Calculations on the Au<sub>Zr</sub> defect in monoclinic ZrO<sub>2</sub> (charge +2, spin 1/2, about C1 symmetry, nucleus: O with 4 Zr at 2.16 to 2.28 Å, 2.54 Å from the atom with the most spin) with r²SCAN on HSE06 geometries yield a ¹⁷O C<sub>Q</sub> of -0.61 MHz and a spin-up minus spin-down electron count in the atom's Voronoi cell of 0.034 electrons. Calculations on the Cr<sub>Zn</sub> defect in wurtzite ZnO (charge +1, spin 3/2, about Cs symmetry, nucleus: O with 1 Cr at 1.89 Å and 3 Zn at 2.04 Å, 1.89 Å from the atom with the most spin) with r²SCAN on HSE06 geometries yield a ¹⁷O C<sub>Q</sub> of -1.51 MHz and a spin-up minus spin-down electron count in the atom's Voronoi cell of 0.037 electrons. Calculations on Si on Y's site next to a vacancy of Y in cubic Y2O3 in Ia-3 (charge -1, spin 1/2, on the Y site with 6 O at a mean 2.28 Å and the Y site with 6 O at a mean 2.28 Å, about C1 symmetry, nucleus: O with 4 Y at 2.21 to 2.33 Å, 2.78 Å from the atom with the most spin) with r²SCAN on HSE06 geometries (remark: this charge is never the stable one) yield a ¹⁷O C<sub>Q</sub> of 0.88 MHz and a spin-up minus spin-down electron count in the atom's Voronoi cell of 0.051 electrons. With r²SCAN on HSE06 geometries, we obtain for Sc on Hf's site next to Ta on Hf's site in HfZrO4 in Pc (polar orthorhombic phase, Hf and Zr in alternate (001) planes, charge -1, spin 1/2, about C1 symmetry, nucleus: O with 1 Ta at 2.05 Å, 2 Zr at 2.10 to 2.20 Å and 1 Sc at 2.39 Å, 2.05 Å from the atom with the most spin) a ¹⁷O C<sub>Q</sub> of -1.36 MHz and a spin-up minus spin-down electron count in the atom's Voronoi cell of 0.022 electrons. With r²SCAN on HSE06 geometries, we obtain for the Tc<sub>Si</sub> defect in α-quartz SiO<sub>2</sub> in No. 154 (charge -1, spin 2, about C2 symmetry, nucleus: O with 1 Si at 1.58 Å and 1 Tc at 1.96 Å, 1.96 Å from the atom with the most spin, mean of 2 alike) a ¹⁷O C<sub>Q</sub> of -3.42 MHz and a spin-up minus spin-down electron count in the atom's Voronoi cell of 0.167 electrons. Calculations on the (Hf<sub>Al</sub>–Mg<sub>Al</sub>) defect complex in α-Al<sub>2</sub>O<sub>3</sub> in No. 167 (charge +1, spin 1/2, about C1 symmetry, nucleus: O with 3 Al at 1.84 to 2.02 Å and 1 Mg at 2.36 Å, with the most spin) with r²SCAN on HSE06 geometries yield a ¹⁷O C<sub>Q</sub> of -8.43 MHz and a spin-up minus spin-down electron count in the atom's Voronoi cell of 0.520 electrons. Calculations on Mg on Hf's site next to Si on Hf's site in HfO2 in Pca21 (charge -1, spin 1/2, about C1 symmetry, nucleus: O with 1 Si at 1.89 Å and 2 Hf at 2.09 to 2.21 Å, 2.19 Å from the atom with the most spin) with r²SCAN on HSE06 geometries (remark: this charge is never the stable one; the electron may be partly the host's own) yield a ¹⁷O C<sub>Q</sub> of -3.18 MHz and a spin-up minus spin-down electron count in the atom's Voronoi cell of 0.261 electrons. Calculations on the (Al<sub>Ge</sub>–H<sub>i</sub>) defect complex in alpha-quartz GeO<sub>2</sub> in No. 152 (charge +1, spin 1/2, about C1 symmetry, nucleus: O with 1 Al at 1.69 Å and 1 Ge at 1.73 Å, 2.8 Å from the atom with the most spin) with r²SCAN on HSE06 geometries (remark: HSE06, which gave the structure, may spread the hole too far) yield a ¹⁷O C<sub>Q</sub> of -5.01 MHz and a spin-up minus spin-down electron count in the atom's Voronoi cell of 0.084 electrons. Calculations on the Co<sub>La</sub> defect in hexagonal La<sub>2</sub>O<sub>3</sub> (charge -1, spin 3/2, about C3v symmetry, nucleus: O with 1 Co at 2.08 Å and 4 La at 2.33 to 3.24 Å, 2.08 Å from the atom with the most spin) with r²SCAN on HSE06 geometries yield a ¹⁷O C<sub>Q</sub> of -2.78 MHz and a spin-up minus spin-down electron count in the atom's Voronoi cell of 0.062 electrons. With PBEsol on HSE06 geometries, we obtain for the Co<sub>Hf</sub> defect in zircon-type HfSiO<sub>4</sub> (charge -2, spin 3/2, about Cs symmetry, nucleus: O with 1 Si at 1.60 Å, 1 Co at 2.05 Å and 1 Hf at 2.16 Å, 2.05 Å from the atom with the most spin) (remark: the sign means little, as η is near 1) a ¹⁷O C<sub>Q</sub> of 2.70 MHz. With PBEsol on HSE06 geometries, we obtain for the (N<sub>O</sub>–Va<sub>In</sub>) defect complex in cubic In<sub>2</sub>O<sub>3</sub> (charge 0, spin 1, on the In site with 6 O at a mean 2.19 Å, about C1 symmetry, nucleus: O with 4 In at 2.17 to 2.22 Å, 2.91 Å from the atom with the most spin) (remark: the sign means little, as η is near 1) a ¹⁷O C<sub>Q</sub> of -0.92 MHz. With r²SCAN on HSE06 geometries, we obtain for the Pt<sub>Ti</sub> defect in antiferrodistortive SrTiO<sub>3</sub> (charge +1, spin 1/2, about C1 symmetry, nucleus: O with 1 Pt at 1.94 Å, 1 Ti at 2.04 Å and 3 Sr at 2.66 to 2.78 Å, 1.94 Å from the atom with the most spin) (remark: some of the distortion may be the host's own) a ¹⁷O C<sub>Q</sub> of -6.54 MHz and a spin-up minus spin-down electron count in the atom's Voronoi cell of 0.119 electrons.